Task: estimate the PET-OMat-S (machine-learned potential) result for GaAl2In3N6 in #12 (remark: without LO-TO splitting).
Answer: maximum zone-center phonon frequency (no LO-TO splitting) 562 cm-1

Task: estimate the r2SCAN result for AlGaCdSSe3 in #1 (+1% biaxial strain parallel to (001)) (remark: without LO-TO splitting).
Answer: maximum zone-center phonon frequency (no LO-TO splitting) 414 cm-1

Q: What does r2SCAN give for FeTi4 in #87 (remark: without LO-TO splitting)?
A: The maximum zone-center phonon frequency (no LO-TO splitting) is 283 cm-1.

Q: What does PBEsol give for Ta4CN3 in #35 (remark: without LO-TO splitting)?
A: The maximum zone-center phonon frequency (no LO-TO splitting) is 673 cm-1.

Q: What does MACE-MPA-0 (machine-learned potential) give for NiMoGe in #62 (remark: without LO-TO splitting)?
A: The maximum zone-center phonon frequency (no LO-TO splitting) is 259 cm-1.

Q: What does PET-OMAD-S (machine-learned potential) give for GaAl2Zr6C3 in #12 (-3% equibiaxial strain in (001), other strain components zero) (remark: without LO-TO splitting)?
A: The maximum zone-center phonon frequency (no LO-TO splitting) is 641 cm-1.

Task: estimate the rVV10 result for GeSe2 in P63mc (remark: doubtful: it relaxed to a cell whose proportions differ from the given one's by over 8%; without LO-TO splitting).
Answer: maximum zone-center phonon frequency (no LO-TO splitting) 248 cm-1

Task: estimate the r2SCAN result for SnAg5 in #189 (-1% biaxial strain parallel to (0001)) (remark: without LO-TO splitting).
Answer: maximum zone-center phonon frequency (no LO-TO splitting) 154 cm-1

Q: What does r²SCAN+rVV10 give for ordered Sn0.25Ge0.75Te in #156 (remark: without LO-TO splitting)?
A: The maximum zone-center phonon frequency (no LO-TO splitting) is 206 cm-1.

Task: estimate the PET-OMat-S (machine-learned potential) result for chalcopyrite silver gallium telluride (-1.5% biaxial strain parallel to (110)) (remark: without LO-TO splitting).
Answer: maximum zone-center phonon frequency (no LO-TO splitting) 196 cm-1

Q: What does PBEsol give for tetragonal strontium hafnate (remark: without LO-TO splitting)?
A: The maximum zone-center phonon frequency (no LO-TO splitting) is 817 cm-1.

Q: What does PBEsol give for NbTaSi2C4 in #156 (remark: without LO-TO splitting)?
A: The maximum zone-center phonon frequency (no LO-TO splitting) is 815 cm-1.